Compound	Case	Functional	Remark	Emission FWHM at 0 K for electron capture in charge state +1 [eV]
baddeleyite-type hafnia	Zr_Hf–V_O, on O bonded to 4 Hf at 2.20 Å on average, magnetization 1 μB per cell at charge +1 and 0 μB per cell at charge 0, not the lowest-energy form at charge +1	HISS	such values missed their lab check	0.49